Calculated properties

Calculations on monoclinic ScPS₂Se₂ in C2 with DFT-LDA yield an effective mass of electrons of 0.73 mₑ. Calculations on triclinic FrRuCl₂F₄ in P1̄ with r2SCAN meta-GGA (remark: not the ground state; doubtful) yield an effective mass of electrons of 2.52 mₑ. With DFT-LDA, we obtain for trigonal Ga₃Al₃Te₂SeS₃ in P31m an effective mass of electrons of 0.46 mₑ. Calculations on monoclinic lutetium pyrogermanate in C2/m with DFT (PBEsol) yield an effective mass of electrons of 0.40 mₑ. Calculations on monoclinic ordered HfSe₁.₇₅S₀.₂₅ in Cm with DFT-LDA (remark: doubtful: the gap is so narrow that the bands may be inverted) yield an effective mass of electrons of 0.44 mₑ. With r2SCAN meta-GGA, we obtain for monoclinic Tl₂PbICl₃ in Cm (remark: doubtful: it relaxed to a cell whose proportions differ from the given one's by over 8%) an effective mass of electrons of 0.59 mₑ. Calculations on monoclinic ordered GeS₀.₂₅Te₀.₇₅ in C2/m with DFT (PBEsol) (remark: doubtful: the gap is so narrow that the bands may be inverted) yield an effective mass of electrons of 0.04 mₑ. With r2SCAN meta-GGA, we obtain for monoclinic ordered In₀.₂Ga₀.₄Al₀.₄P in Cm (remark: doubtful) an effective mass of electrons of 0.38 mₑ. Calculations on tetragonal Ca₅Sb₂OTe in P4/mmm with DFT-LDA yield an effective mass of electrons of 0.18 mₑ. With SOGGA11, we obtain for Sr4CaS5 in I4/mmm (remark: doubtful) an effective mass of electrons of 0.43 mₑ. With r2SCAN meta-GGA, we obtain for cubic Be₄IrAl in F4̄3m an effective mass of electrons of 0.20 mₑ. With SOGGA11, we obtain for tetragonal Sr₄PbTe₅ in I4/m an effective mass of electrons of 0.37 mₑ. With DFT (PBEsol), we obtain for rhombohedral calcium nitride bromide in R3m an effective mass of electrons of 0.82 mₑ. With r2SCAN-L, we obtain for orthorhombic CsRbCaClI₃ in Imm2 an effective mass of electrons of 0.38 mₑ. With mBEEF, we obtain for rhombohedral NaScSeTe in R3m an effective mass of electrons of 0.70 mₑ. Calculations on trigonal ScInPbI₆ in P312 with DFT-LDA yield an effective mass of electrons of 1.98 mₑ. With r2SCAN+D3(BJ)-ATM, we obtain for rhombohedral Zn₂ScIn₃O₈ in R3̄m an effective mass of electrons of 0.26 mₑ. With DFT (PBEsol), we obtain for LiSiNO in R3m an effective mass of electrons of 0.48 mₑ. Calculations on triclinic PtO₂F₂ in P1̄ with rVV10 yield an effective mass of electrons of 1.92 mₑ. Calculations on ZnIn2Se4 in P-42m with DFT (PBEsol) yield an effective mass of electrons of 0.11 mₑ. With HISS, we obtain for Pb4S2SeTe in I-4m2 an effective mass of electrons of 0.17 mₑ. With HSE06 hybrid DFT, we obtain for monoclinic Ba₃CdSn₂O₈ in Pm an effective mass of electrons of 0.36 mₑ. Calculations on tetragonal ordered Mg₀.₂Cd₀.₈O in I4̄ with HSE06 hybrid DFT yield an effective mass of electrons of 0.22 mₑ. With rVV10, we obtain for monoclinic PbTaNbO₆ in Cm an effective mass of electrons of 1.16 mₑ. Calculations on YNbS4 in C2/c with DFT (PBEsol) (remark: doubtful: the gap is so narrow that the bands may be inverted) yield an effective mass of electrons of 0.34 mₑ. With r2SCAN meta-GGA, we obtain for Ca4N2HI in R-3m an effective mass of electrons of 0.77 mₑ. With DFT (PBEsol), we obtain for Na4Br3I in I-42m an effective mass of electrons of 0.39 mₑ. Calculations on tetragonal ordered CdS₀.₄Se₀.₄Te₀.₂ in I4̄m2 with r2SCAN meta-GGA yield an effective mass of electrons of 0.11 mₑ. With DFT (PBEsol), we obtain for orthorhombic ordered Zn₀.₂₅Cd₀.₇₅Se₀.₂₅Te₀.₇₅ in Pmm2 an effective mass of electrons of 0.06 mₑ. With DFT (PBEsol), we obtain for SrGa2O4 in P21 an effective mass of electrons of 0.35 mₑ. With r2SCAN meta-GGA, we obtain for orthorhombic SrLaAgSSe₂ in Cmcm an effective mass of electrons of 0.80 mₑ. With DFT (PBEsol), we obtain for Na2SiTeO6 in R3 an effective mass of electrons of 0.51 mₑ.